HSE06 on r2SCAN geometries run on amorphous mixed oxide of indium, gallium and zinc in the atomic proportions 3:2:1, Ga atom (bonded to 5 O; 3.95 Å from the defect) at interstitial H (charge +1; as a hydroxyl; nearest metals Ga at 2.4 Å, In at 2.6 Å, Zn at 2.6 Å, Ga at 2.8 Å and In at 3.1 Å) (remark: such values missed their lab check; a learned potential made the glass) finished: ⁷¹Ga quadrupole coupling C_Q (eQV_zz/h) = -12.8 MHz
LAK on r2SCAN geometries run on amorphous gallium-zinc oxide (1:1 Ga:Zn), Ga atom (bonded to 4 O; 3.80 Å from the defect) at an O vacancy (charge 0; the missing O was bonded to 1 Ga and 3 Zn; nearest metals Ga at 1.6 Å, Zn at 1.8 Å, Zn at 2.5 Å, Zn at 2.7 Å and Ga at 3.6 Å) (remark: such values missed their lab check; a learned potential made the glass) finished: ⁷¹Ga quadrupole coupling C_Q (eQV_zz/h) = 19.6 MHz
r²SCAN run on InGaZnO4 (amorphous, quench rate = 3 K/ps), Ga atom (bonded to 5 O; 3.88 Å from the defect) at an O vacancy (charge +2; the missing O was bonded to 1 In, 1 Ga and 2 Zn; nearest metals Zn at 2.2 Å, In at 2.5 Å, Ga at 2.7 Å, Zn at 3.0 Å and In at 3.5 Å) (remark: such values missed their lab check; a learned potential made the glass; includes a lasting rearrangement of the glass) finished: ⁷¹Ga quadrupole coupling C_Q (eQV_zz/h) = 17.3 MHz, electric field gradient asymmetry parameter = 0.29
LAK on r2SCAN geometries run on amorphous mixed oxide of indium, gallium and zinc in the atomic proportions 2:3:1, Ga atom (neighbours O at 1.82, 1.84, 1.86 and 1.89 Å; nearest metal Zn at 2.87 Å; 2.94 Å from the defect) at interstitial H (charge +1; as a hydroxyl; nearest metals Ga at 2.4 Å, Ga at 2.7 Å, In at 2.7 Å, Zn at 2.8 Å and Ga at 2.9 Å) (remark: such values missed their lab check; a learned potential made the glass) finished: ⁷¹Ga quadrupole coupling C_Q (eQV_zz/h) = 18.4 MHz, electric field gradient asymmetry parameter = 0.77
r2SCAN with semicore states run on amorphous Ga2O3, Ga atom (bonded to 4 O at 1.77 to 2.00 Å), defect-free, quenched sample 1 (remark: such values missed their lab check; a learned potential made the glass; the sign means little, as η is near 1) finished: ⁷¹Ga quadrupole coupling C_Q (eQV_zz/h) = 32.8 MHz
r²SCAN run on amorphous Ga-Zn oxide (Ga:Zn = 5:1), Ga atom (bonded to 4 O; to 5 O without the defect; 2.23 Å from the defect) at an O vacancy (charge +2; the missing O was bonded to 2 Ga and 2 Zn; nearest metals Ga at 2.2 Å, Ga at 2.4 Å, Zn at 2.5 Å, Zn at 2.7 Å and Ga at 3.0 Å) (remark: such values missed their lab check; a learned potential made the glass; includes a lasting rearrangement of the glass) finished: ⁷¹Ga quadrupole coupling C_Q (eQV_zz/h) = 19.1 MHz, electric field gradient asymmetry parameter = 0.15
r²SCAN run on amorphous mixed oxide of indium, gallium and zinc in the atomic proportions 3:1:2, Ga atom (bonded to 4 O; 3.59 Å from the defect) at interstitial H (charge +1; as a hydroxyl; nearest metals In at 2.6 Å, In at 2.7 Å, Ga at 2.9 Å, In at 3.0 Å and Ga at 3.1 Å) (remark: such values missed their lab check; a learned potential made the glass) finished: ⁷¹Ga quadrupole coupling C_Q (eQV_zz/h) = 10.7 MHz, electric field gradient asymmetry parameter = 0.85
r²SCAN run on amorphous indium-gallium oxide (1:1 In:Ga), Ga atom (bonded to 5 O; 3.86 Å from the defect) at an O vacancy (charge 0; the missing O was bonded to 3 In; nearest metals In at 1.7 Å, In at 1.9 Å, In at 2.6 Å, Ga at 3.4 Å and Ga at 3.5 Å) (remark: such values missed their lab check; a learned potential made the glass) finished: ⁷¹Ga quadrupole coupling C_Q (eQV_zz/h) = 18.8 MHz, electric field gradient asymmetry parameter = 0.49
r²SCAN run on amorphous indium-gallium oxide (1:5 In:Ga), Ga atom (neighbours O at 1.82, 1.87, 1.90 and 1.92 Å; nearest metal Ga at 2.80 Å; 2.12 Å from the defect) at an O vacancy (charge +2; the missing O was bonded to 3 Ga; nearest metals Ga at 1.7 Å, Ga at 2.1 Å, Ga at 2.2 Å, Ga at 2.4 Å and Ga at 3.2 Å) (remark: such values missed their lab check; a learned potential made the glass) finished: ⁷¹Ga quadrupole coupling C_Q (eQV_zz/h) = 22.3 MHz, electric field gradient asymmetry parameter = 0.84
LAK on r2SCAN geometries run on amorphous mixed oxide of indium, gallium and zinc in the atomic proportions 1:3:2, Ga atom (bonded to 4 O; 3.54 Å from the defect) at interstitial H (charge -1; as a hydroxyl; nearest metals Ga at 2.4 Å, Zn at 2.6 Å, In at 3.0 Å, Ga at 3.1 Å and Zn at 3.3 Å) (remark: such values missed their lab check; a learned potential made the glass; metals trap two of the electrons, and in HSE06 such forms are almost never as stable as charge +1; includes a lasting rearrangement of the glass) finished: ⁷¹Ga quadrupole coupling C_Q (eQV_zz/h) = 12.6 MHz
LAK on r2SCAN geometries run on amorphous mixed oxide of indium, gallium and zinc in the atomic proportions 1:4:1, Ga atom (bonded to 5 O at 1.88 to 2.06 Å), defect-free, quenched sample 1 (remark: such values missed their lab check; a learned potential made the glass) finished: ⁷¹Ga quadrupole coupling C_Q (eQV_zz/h) = 26.5 MHz
HSE06 on r2SCAN geometries run on amorphous gallium-zinc oxide (1:5 Ga:Zn), Ga atom (bonded to 4 O; 3.97 Å from the defect) at an O vacancy holding one H (charge -1; as H on metal; the missing O was bonded to 4 Zn; nearest metals Zn at 1.8 Å, Zn at 1.8 Å, Zn at 2.2 Å, Zn at 2.7 Å and Zn at 3.3 Å) (remark: such values missed their lab check; a learned potential made the glass; metals trap two of the electrons, and in HSE06 such forms are almost never as stable as charge +1) finished: ⁷¹Ga quadrupole coupling C_Q (eQV_zz/h) = -17.9 MHz
LAK on r2SCAN geometries run on amorphous mixed oxide of indium, gallium and zinc in the atomic proportions 4:2:3, Ga atom (bonded to 5 O; 3.55 Å from the defect) at an O vacancy (charge +2; the missing O was bonded to 2 In and 2 Ga; nearest metals Ga at 2.3 Å, In at 2.3 Å, Ga at 2.6 Å, In at 2.6 Å and In at 3.4 Å) (remark: such values missed their lab check; a learned potential made the glass) finished: ⁷¹Ga quadrupole coupling C_Q (eQV_zz/h) = -21.8 MHz